Calculated properties

At the hybrid DFT (HSE06) level, Al5As4Bi in I-4 shows a volume of 24.4 Å³ per atom. At the WC level, substitutional Li on the Ge site (LiGe) (site 2 of 2) in Ge2O6TiZr in R3m (on 1 of 6 sublattice sites) (remark: doubtful: it includes the strain energy of another functional's geometry) shows a substitution energy of -0.08 eV. At the hybrid DFT (HSE06) level, the neutral He interstitial (He_i) in ordered Mg0.625Zn0.375 in P63/mcm (supercell size: 32 atoms) shows a density of states within about 0.4 eV of the Fermi level of 0.285 states/eV per atom. According to hybrid DFT (HSE06), substitutional Li on the Cu site (LiCu) in chalcopyrite copper thiogallate (on 1 of 10 sublattice sites) has a theoretical widest gap near the Fermi level of 2.294 eV and a theoretical gap between filled and empty levels of 2.294 eV. When undoped CuGaS2 (I-42d) is measured, the band gap is 2.33 eV. According to MACE-MPA-0 (machine-learned potential), substitutional Fe on the Al site (FeAl) (site 3 of 6) in Al6Cu3Ru in P3m1 (on 1 of 24 sublattice sites) has a substitution energy of 1.47 eV. At the PET-MAD-S 1.6 (machine-learned potential) level, the (11-20) surface of Sc4Ru2ZnGa in R-3m (11.4 Å film) shows a surface energy of 1.57 J/m². At the DFT (r2SCAN) level, the (111) surface of Rb2WBr6 in Fm-3m (11.9 Å film) shows a density of states within about 0.2 eV of the Fermi level of 1.312 states/eV per atom. According to optB88-vdW, La4Ru4SnGeSi2 in I4mm has a density of states within about 0.4 eV of the Fermi level of 0.712 states/eV per atom.